DFT results

r2SCAN run on (100)-oriented orthorhombic GaAl3BAs5 surface (space group Imm2, No. 44), 7.7 Å thick film (remark: doubtful: it includes the strain energy of another functional's geometry) finished: E_surf = 0.77 J/m2
PBEsol+SOC run on GaFe3N4 (space group P-43m) finished: calculated band gap = 0.00 eV
r2SCAN run on tetragonal CrSnO4 (space group I-4m2, No. 119) finished: magnetic moment = 0.33 μB per atom
r2SCAN+D3(BJ) run on monoclinic Y2O3 (space group C2/m), H substituting for O (site 5 of 5), 1 in 18 finished: cell spin magnetic moment = 1 Bohr magnetons, maximum local spin moment = 0.039 Bohr magnetons
PBEsol run on orthorhombic Ta2NbW3Mo6 (space group Immm, No. 71) (remark: without LO-TO splitting) finished: highest-frequency Γ mode without LO–TO splitting = 264 cm-1
r2SCAN+rVV10 run on tetragonal ZrTi2TaGe2 (space group P4mm, No. 99), manganese on the titanium site, 1/8 substitution (remark: doubtful: the cells may be in different spin or electronic states, so their differences needn't come from the stated change) finished: electronic density of states near the Fermi level (within about 0.4 eV) = 0.539 states/eV per atom
PBEsol run on Co3PdNi (space group R3m), Fe substituting for Co (next to 9 Co and 3 Ni), 4.76% Fe (remark: doubtful: differences from other cells or methods may come from unequal k-meshes, smearings or other settings) finished: cell spin magnetic moment = 42.97 Bohr magnetons
PBEsol run on monoclinic CsTlF2 (space group C2/m, No. 12) finished: calculated band gap = 3.58 eV